Computed values

crystal & symmetry & case & theory & remark & result \\
\hline
Cu & Fm-3m & pair of substitutional molybdenum (replacing copper) and interstitial boron atoms, separated by 2.01 Å, 4 host atoms adjacent to both, 5 Cu around B, 108-site supercell & DFT (r2SCAN) & not checked against measurements; the lone B has another site of nearly the same energy & binding energy (positive if they attract) 0.647 eV \\
Na single atom on defective free-standing 1H-WSe2 monolayer with a four-atom vacancy (1 W + 3 neighbouring Se) cut from the upper side & - & - & HSE06+rVV10 on r²SCAN+rVV10 geometries & the same calculation in r2SCAN+rVV10 missed its lab check & binding energy (at its deepest site, against the free atom, positive if bound) 2.31 eV; energy relative to the free atom (at the transition state for passing through) -1.18 eV; energy relative to an adatom on the pristine sheet (at its deepest site) -1.58 eV; energy relative to an adatom on the pristine sheet (at the transition state for passing through) -0.44 eV \\
Hf single atom on free-standing 1L 1T-PtSe2 with one V_Pt & - & - & rev-vdW-DF2 on r²SCAN+rVV10 geometries & the same calculation in r2SCAN+rVV10 missed its lab check; may not be converged; the atom pulls one of the sheet's from its place; a much deeper state that heals the lattice may be missing & binding energy (at its deepest site, against the free atom, positive if bound) 11.90 eV \\
one Re atom on free-standing monolayer 1H-MoS2 with two neighbouring S vacancies in the upper face & - & - & r²SCAN+rVV10 & this method missed its lab check; a second code binds it more weakly; a lower state that displaces an atom of the sheet isn't counted & binding energy (at its deepest site, against the free atom, positive if bound) 5.03 eV \\
one Cs atom on free-standing monolayer 1H-TaS2 with one S vacancy in the upper face & - & - & rev-vdW-DF2 & the same calculation in r2SCAN+rVV10 missed its lab check; a site away from the opening is lower & binding energy (at its deepest site, against the free atom, positive if bound) 3.37 eV; energy relative to bulk Cs (at its deepest site) -2.65 eV; energy relative to an adatom on the pristine sheet (at its deepest site) 0.24 eV \\
one C atom on free-standing graphene with a single C vacancy & - & - & rev-vdW-DF2 on r²SCAN+rVV10 geometries & barely checked against measurements & binding energy (at its deepest site, against the free atom, positive if bound) 15.48 eV \\
single Ta atom on free-standing monolayer 1H-TaS2 with one S of the top layer substituted by O & - & - & r²SCAN+rVV10 on rev-vdW-DF2 geometries & this method missed its lab check; noisy, as this method makes the sheet falsely magnetic & binding energy (at its deepest site, against the free atom, positive if bound) 7.84 eV; energy relative to the free atom (at the transition state for passing through) -4.92 eV; energy relative to an adatom on the pristine sheet (at its deepest site) -0.89 eV; energy relative to an adatom on the pristine sheet (at the transition state for passing through) 2.03 eV \\
single Y atom on free-standing monolayer 1H-MoSe2 with a single Mo vacancy & - & - & rev-vdW-DF2 on r²SCAN+rVV10 geometries & the same calculation in r2SCAN+rVV10 missed its lab check & binding energy (at its deepest site, against the free atom, positive if bound) 9.66 eV; energy relative to the free atom (at the transition state for passing through) -5.70 eV; energy relative to an adatom on the pristine sheet (at its deepest site) -7.62 eV; energy relative to an adatom on the pristine sheet (at the transition state for passing through) -3.65 eV \\